Formula; Symmetry; System; Method; Result; observed
HZO; Pc; +1% biaxial strain in the (001) plane; DFT-PBEsol; "lattice constant a 5.098 Å; lattice constant b 5.077 Å; lattice constant c 5.194 Å; density 8.244 g/cm³; mean distance to the nearest neighbour 2.070 Å; shortest distance from O to its first shell of neighbours 2.041 Å"; -
Sc6GaN7; Immm; -0.5% biaxial strain in the (001) plane; DFT-PBEsol; "lattice constant a 3.127 Å; lattice constant b 4.444 Å; lattice constant c 21.94 Å; density 4.766 g/cm³; mean distance to the nearest neighbour 2.203 Å; shortest distance from Ga to its first shell of neighbours 2.170 Å"; -
CdGeS2; I4/mcm; -; PBE+D3(BJ); "lattice constant a 8.287 Å; lattice constant c 5.835 Å; density 4.130 g/cm³; mean distance to the nearest neighbour 2.441 Å; shortest distance from Cd to its first shell of neighbours 2.917 Å; longest distance from Cd to its first shell of neighbours 2.917 Å"; -
TiNb3O8; Immm; at 8 GPa; DFT-r2SCAN; "lattice constant a 5.883 Å; lattice constant b 6.656 Å; lattice constant c 6.809 Å; density 5.662 g/cm³; mean distance to the nearest neighbour 1.955 Å; shortest distance from Nb to its first shell of neighbours 1.976 Å"; -
Pr3Mn9Ga2Ge3; Pm; -; DFT-PBE; "lattice constant a 9.661 Å; lattice constant b 3.651 Å; lattice constant c 9.692 Å; β of the conventional cell 119.7 °"; -
Cd2ZnS3; P3m1; -; DFT-PBEsol; "lattice constant a 4.000 Å; lattice constant c 9.909 Å; density 4.674 g/cm³; mean distance to the nearest neighbour 2.421 Å"; -
HfZrN2; Pmmn; -; DFT-PBEsol; "lattice constant a 3.143 Å; lattice constant b 5.417 Å; lattice constant c 5.446 Å; density 10.66 g/cm³; mean distance to the nearest neighbour 2.255 Å"; -
SnPb2Ge3; I-4m2; -; DFT-PBE; "lattice constant a 4.497 Å; lattice constant c 19.16 Å; density 6.438 g/cm³; mean distance to the nearest neighbour 2.747 Å; shortest distance from Pb to its first shell of neighbours 2.776 Å; longest distance from Pb to its first shell of neighbours 2.780 Å"; -
Al4TeSeS2; P3m1; -; r2SCAN+D3(BJ); "lattice constant a 3.738 Å; lattice constant c 16.35 Å; density 3.178 g/cm³; mean distance to the nearest neighbour 2.435 Å; shortest distance from Te to its first shell of neighbours 2.585 Å; longest distance from Te to its first shell of neighbours 2.585 Å"; -
TiMoCN; P3m1; -1% uniaxial strain along [0001]; DFT-PBE; "lattice constant a 2.961 Å; lattice constant c 5.431 Å; density 6.840 g/cm³; mean distance to the nearest neighbour 2.151 Å; shortest distance from Mo to its first shell of neighbours 2.167 Å; longest distance from Mo to its first shell of neighbours 2.237 Å"; -
Cd4Te3Se; P-43m; -1.5% biaxial strain in the (111) plane; DFT (LDA); "lattice constant a 6.289 Å; density 6.087 g/cm³; mean distance to the nearest neighbour 2.674 Å; shortest distance from Se to its first shell of neighbours 2.627 Å; longest distance from Se to its first shell of neighbours 2.628 Å; strain normal to the (111) plane 1.341 %"; -
In2AlGaO6; R3; -2% biaxial strain in the (0001) plane; DFT-PBE; "lattice constant a 5.160 Å; lattice constant c 14.01 Å; density 6.514 g/cm³; mean distance to the nearest neighbour 1.957 Å; shortest distance from Ga to its first shell of neighbours 1.949 Å; longest distance from Ga to its first shell of neighbours 2.114 Å"; -
TiSn3S4Te4; R3m; -2.4% biaxial strain in the (0001) plane; DFT-PBEsol; "lattice constant a 7.631 Å; lattice constant c 19.02 Å; density 5.415 g/cm³; mean distance to the nearest neighbour 2.607 Å; shortest distance from Sn to its first shell of neighbours 2.569 Å; longest distance from Sn to its first shell of neighbours 2.626 Å"; -
AlInGa2O6; P-3m1; +1% biaxial strain in the (0001) plane; DFT-PBEsol; "lattice constant a 3.243 Å; lattice constant c 11.87 Å; density 5.790 g/cm³; mean distance to the nearest neighbour 1.966 Å; shortest distance from Ga to its first shell of neighbours 1.873 Å; longest distance from Ga to its first shell of neighbours 1.987 Å"; -
CdNiSe2; R3m; -; DFT-PBE; "lattice constant a 4.079 Å; lattice constant c 20.03 Å; density 5.679 g/cm³; mean distance to the nearest neighbour 2.437 Å; shortest distance from Ni to its first shell of neighbours 2.355 Å; longest distance from Ni to its first shell of neighbours 2.404 Å"; -
PbSiAs2; P3m1; -; DFT (LDA); "lattice constant a 4.336 Å; lattice constant c 6.398 Å; density 6.140 g/cm³; mean distance to the nearest neighbour 2.506 Å"; -
zinc-blende SiGe; -; -; DFT-PBEsol; "lattice constant a 5.539 Å; density 3.937 g/cm³; mean distance to the nearest neighbour 2.398 Å; shortest distance from Ge to its first shell of neighbours 2.398 Å; longest distance from Ge to its first shell of neighbours 2.398 Å"; -
cubic SrNbO3; -; -; DFT-PBEsol; "lattice constant a 4.019 Å; density 5.846 g/cm³; mean distance to the nearest neighbour 2.176 Å; shortest distance from O to its first shell of neighbours 2.009 Å; longest distance from O to its first shell of neighbours 2.009 Å"; a = 4.023 Å (cubic perovskite)
CdIn2GeO6; P-6m2; at 10 GPa; DFT-r2SCAN; "lattice constant a 3.454 Å; lattice constant c 11.90 Å; density 6.896 g/cm³; mean distance to the nearest neighbour 1.964 Å; shortest distance from Cd to its first shell of neighbours 1.994 Å; longest distance from Cd to its first shell of neighbours 1.994 Å"; -
carbon; R-3m; +1.6% biaxial strain in the (0001) plane; rev-vdW-DF2; "lattice constant a 2.505 Å; lattice constant c 20.62 Å; density 2.136 g/cm³; mean distance to the nearest neighbour 1.446 Å; shortest distance from C to its first shell of neighbours 1.446 Å; longest distance from C to its first shell of neighbours 1.446 Å"; unstrained C (phase not stated): density 3.5 g/cm³ (293 K, higher of two allotrope values)
Hf3Pt; P63/mmc; -; DFT-PBEsol; "lattice constant a 5.919 Å; lattice constant c 5.048 Å; density 15.84 g/cm³; mean distance to the nearest neighbour 2.892 Å; shortest distance from Pt to its first shell of neighbours 2.960 Å; longest distance from Pt to its first shell of neighbours 3.019 Å"; -
TmNiGe2; Immm; -; DFT-PBE; "lattice constant a 4.140 Å; lattice constant b 8.480 Å; lattice constant c 15.86 Å"; -
CdI2-type hafnium disulfide; -; +2% uniaxial strain along [11-20]; PBE+D3(BJ); "lattice constant a 3.606 Å; lattice constant c 5.737 Å; density 6.163 g/cm³; mean distance to the nearest neighbour 2.531 Å; shortest distance from S to its first shell of neighbours 2.531 Å; longest distance from S to its first shell of neighbours 2.548 Å"; "unstrained HfS2 (hexagonal, P-3m1): density 6.03 g/cm³ (theoretical density); unstrained HfS2 (octahedral coordination, P-3m1): a = 3.635, c = 5.837 Å"
AgSn2Sb2; P-3m1; at 2 GPa; DFT-PBE; "lattice constant a 3.300 Å; lattice constant c 26.38 Å; density 7.863 g/cm³; mean distance to the nearest neighbour 3.148 Å; mean distance from the Ag site to its 6 nearest neighbours 2.921 Å"; -
Mo6C5; C2/m; +1% uniaxial strain along [100]; DFT-PBEsol; "lattice constant a 5.358 Å; lattice constant b 9.202 Å; lattice constant c 5.257 Å; density 8.653 g/cm³; mean distance to the nearest neighbour 2.069 Å; shortest distance from C to its first shell of neighbours 1.997 Å"; -
Al2O3; R-3; -; DFT-PBE; "lattice constant a 4.850 Å; lattice constant c 13.57 Å; density 3.675 g/cm³; mean distance to the nearest neighbour 1.865 Å"; Al2O3 (phase not stated): density 3980 kg/m³ (ceramic, 99.5% Al2O3)
Cu3In2AlO6; C2/m; -; DFT-PBE; "lattice constant a 5.541 Å; lattice constant b 9.617 Å; lattice constant c 6.075 Å; density 5.857 g/cm³; mean distance to the nearest neighbour 1.926 Å; β of the conventional cell 107.9 °"; -
AgSbVO4; P4322; -; PBE+U; "lattice constant a 6.547 Å; lattice constant c 9.046 Å"; -
2H-CuInO2; P63/mmc; -; DFT-PBE; "lattice constant a 3.360 Å; lattice constant c 11.64 Å; density 6.138 g/cm³; mean distance to the nearest neighbour 1.938 Å"; -
Rb3Co2O4; Cmcm; -; PBE+U; "lattice constant a 6.331 Å; lattice constant b 9.780 Å; lattice constant c 10.81 Å"; -
SnGe2C; P3m1; -; rev-vdW-DF2; "lattice constant a 3.201 Å; lattice constant c 8.724 Å; density 5.918 g/cm³; mean distance to the nearest neighbour 2.182 Å"; -
SnGeCS; R3m; at 4 GPa; DFT-PBEsol; "lattice constant a 3.985 Å; lattice constant c 15.63 Å; density 5.457 g/cm³; mean distance to the nearest neighbour 2.171 Å; shortest distance from C to its first shell of neighbours 2.017 Å; longest distance from C to its first shell of neighbours 2.017 Å"; -